Task: estimate the r2SCAN with HSE06 band edges result for S on Cd's site in CdZn3S4 in P-43m.
Answer: transition level above valence band (+2/+1) 0.26 eV, transition level below conduction band (+2/+1) 2.67 eV, transition level above valence band (+1/0) 0.87 eV, transition level below conduction band (+1/0) 2.07 eV, transition level above valence band (0/-1) 1.93 eV and transition level below conduction band (0/-1) 1.01 eV

Task: estimate the r2SCAN+rVV10 with HSE06 band edges result for Mg replacing Al in Ag1 Al2 Cu1 Te4 in I-42m (under the most favorable growth conditions for the defect) (remark: further charges may be stable).
Answer: formation energy with Fermi level in mid gap -0.12 eV

Task: estimate the r²SCAN result for the (11-2) surface plane of O5 Ta1 V1 in P2_1/c (top layer 2 O, then a half layer of O and 2 V, from the bulk band edges).
Answer: ionization energy 9.5 eV

Q: What does r2SCAN with HSE06 band edges give for interstitial Zn in Zn3WN4 in Pmn21 (remark: further charges may be stable)?
A: The transition level above valence band (+2/+1) is 2.66 eV, the transition level below conduction band (+2/+1) is 1.18 eV, the transition level above valence band (+1/0) is 2.71 eV and the transition level below conduction band (+1/0) is 1.13 eV.

Task: estimate the r2SCAN with HSE06 band edges result for an O-site vacancy in N2 O3 Zr3 in Cmcm (on the 8f position with (x, y, z) = (0, 0.04, 0.12)) (remark: further charges may be stable).
Answer: transition level above valence band (+2/+1) 2.25 eV, transition level below conduction band (+2/+1) 1.83 eV, transition level above valence band (+1/0) 2.91 eV and transition level below conduction band (+1/0) 1.17 eV

Task: estimate the HSE result for F replacing Se in As2 Se3 in P-1 (Wyck. 2i, x/a = 0.32, y/b = 0.78, z/c = 0.89).
Answer: transition level above valence band (+1/-1) 0.83 eV and transition level below conduction band (+1/-1) 1.08 eV

Q: What does HSE give for the (001) surface plane of PbFCl-type NdSeF (top layer Se, then Nd, from the bulk band edges) (remark: 4f levels left out)?
A: The ionization energy is 6.6 eV.

Q: What does r2SCAN+rVV10 give for the (010) surface of Ba2MgAs2 in Cmc21 (ending in Ba over As)?
A: The tensile surface stress averaged over directions is -0.4 N/m.